Al9Cu4Y11 in Cmmm, #65 | r2SCAN meta-GGA | plasma frequency 2.67 eV | rms Fermi velocity 3.03 ×10⁵ m/s | resistivity times mean free path 23.3 ×10⁻¹⁶ Ω m² | lowest plasma frequency 1.68 eV | highest plasma frequency 3.83 eV | resistivity times mean free path along best axis 12.3 ×10⁻¹⁶ Ω m²
MnZrAs2 in P4/nmm, #129 | r2SCAN meta-GGA | plasma frequency 4.27 eV | rms Fermi velocity 5.38 ×10⁵ m/s | resistivity times mean free path 17.6 ×10⁻¹⁶ Ω m² | lowest plasma frequency 2.16 eV | highest plasma frequency 5.00 eV | resistivity times mean free path along best axis 13.4 ×10⁻¹⁶ Ω m²
LaAgAl3 in I-4m2 | r2SCAN meta-GGA | plasma frequency 4.04 eV | rms Fermi velocity 6.74 ×10⁵ m/s | resistivity times mean free path 21.7 ×10⁻¹⁶ Ω m² | lowest plasma frequency 3.32 eV | highest plasma frequency 4.35 eV | resistivity times mean free path along best axis 20.3 ×10⁻¹⁶ Ω m²
La5N4F in Immm, #71 | r2SCAN meta-GGA | plasma frequency 3.81 eV | rms Fermi velocity 6.22 ×10⁵ m/s | resistivity times mean free path 21.5 ×10⁻¹⁶ Ω m² | lowest plasma frequency 2.99 eV | highest plasma frequency 4.33 eV | resistivity times mean free path along best axis 17.6 ×10⁻¹⁶ Ω m²
Heusler InAg2Ce | r2SCAN meta-GGA | plasma frequency 3.63 eV | rms Fermi velocity 5.14 ×10⁵ m/s | resistivity times mean free path 20.2 ×10⁻¹⁶ Ω m²
AlMoMn2 in P4/mmm, #123 | r2SCAN meta-GGA | plasma frequency 3.81 eV | rms Fermi velocity 3.73 ×10⁵ m/s | resistivity times mean free path 14.1 ×10⁻¹⁶ Ω m² | lowest plasma frequency 3.69 eV | highest plasma frequency 4.04 eV | resistivity times mean free path along best axis 13.8 ×10⁻¹⁶ Ω m²
Al5PdNiCa in Imm2, #44 | r2SCAN meta-GGA | plasma frequency 4.85 eV | rms Fermi velocity 7.15 ×10⁵ m/s | resistivity times mean free path 16.0 ×10⁻¹⁶ Ω m² | lowest plasma frequency 4.55 eV | highest plasma frequency 5.38 eV | resistivity times mean free path along best axis 13.3 ×10⁻¹⁶ Ω m²
Ag5Ge2Te7 in C2, #5 | r2SCAN+rVV10 | plasma frequency 1.73 eV | rms Fermi velocity 2.92 ×10⁵ m/s | resistivity times mean free path 53.1 ×10⁻¹⁶ Ω m² | lowest plasma frequency 1.35 eV | highest plasma frequency 1.97 eV | resistivity times mean free path along best axis 40.2 ×10⁻¹⁶ Ω m²
Zr2Ni3Sn2 in R3m | r2SCAN meta-GGA | plasma frequency 2.17 eV | rms Fermi velocity 2.71 ×10⁵ m/s | resistivity times mean free path 29.0 ×10⁻¹⁶ Ω m² | lowest plasma frequency 2.16 eV | highest plasma frequency 2.21 eV | resistivity times mean free path along best axis 27.8 ×10⁻¹⁶ Ω m²
Ca3Y3ScS8 in R-3m | r2SCAN meta-GGA | plasma frequency 3.32 eV | rms Fermi velocity 6.15 ×10⁵ m/s | resistivity times mean free path 27.9 ×10⁻¹⁶ Ω m² | lowest plasma frequency 3.09 eV | highest plasma frequency 3.43 eV | resistivity times mean free path along best axis 27.0 ×10⁻¹⁶ Ω m²
La2Ag6Zn in P-3m1 | r2SCAN meta-GGA | plasma frequency 4.21 eV | rms Fermi velocity 4.89 ×10⁵ m/s | resistivity times mean free path 14.7 ×10⁻¹⁶ Ω m² | lowest plasma frequency 4.11 eV | highest plasma frequency 4.41 eV | resistivity times mean free path along best axis 13.7 ×10⁻¹⁶ Ω m²
Mg5In6Sn in Immm | r2SCAN meta-GGA | plasma frequency 7.20 eV | rms Fermi velocity 11.0 ×10⁵ m/s | resistivity times mean free path 11.0 ×10⁻¹⁶ Ω m² | lowest plasma frequency 6.52 eV | highest plasma frequency 7.53 eV | resistivity times mean free path along best axis 10.1 ×10⁻¹⁶ Ω m²